{"formula": "trigonal AgCuAl₄(112̄0) slab", "sg": "P3m1, no. 156", "case": "5.7 Å thick film", "xc": "r²SCAN", "remark": "doubtful: the cells may differ in a second way, such as a distortion that only some of them made, so their differences needn't come from the stated change", "vacuum work function [eV]": 4.33}
{"formula": "tetragonal WPd₄(001) slab", "sg": "I4/m, no. 87", "case": "9.6 Å thick film", "xc": "HISS+SOC", "calculated bandgap [eV]": 0.00}
{"formula": "rhombohedral Y₈Pt₃PSe₄", "sg": "R3̄m, no. 166", "case": "neutral missing Y atom (next to 1 P, 2 Pt and 3 Se), 32-atom cell, μ_i = μ_i(pure element)", "xc": "r²SCAN-L", "remark": "doubtful: it includes the strain energy of another functional's geometry", "defect formation energy [eV]": 2.61}
{"formula": "Pd5Sn", "case": "(110) film, about 9 Å thick ({111} on the underlying cubic axes), with Ni for the outermost Pd", "xc": "PBEsol", "magnetic moment [μ_B/atom]": 0.22}
{"formula": "tetragonal Nb₃Mo₉Al₄", "sg": "P4̄m2, no. 115", "xc": "PBEsol", "density of electronic states g(E) within roughly 0.4 eV on either side of the Fermi level [states/eV per atom]": 0.556}
{"formula": "hexagonal BaY₃Ru(101̄0) slab", "sg": "P6₃/mmc, no. 194", "case": "20.2 Å thick film", "xc": "r²SCAN", "vacuum work function [eV]": 2.70}
{"formula": "tetragonal ScMnRuSi₂", "sg": "I4̄m2, no. 119", "xc": "PBEsol+DMFT", "largest long-lived d-shell local moment in the paramagnetic state [μB]": 2.592, "highest instantaneous on-site magnetic moment of the d electrons [μB]": 2.967}
{"formula": "trigonal Ta₂Ru", "sg": "P3̄m1, no. 164", "xc": "HSE06", "density of electronic states g(E) within roughly 0.4 eV on either side of the Fermi level [states/eV per atom]": 0.278}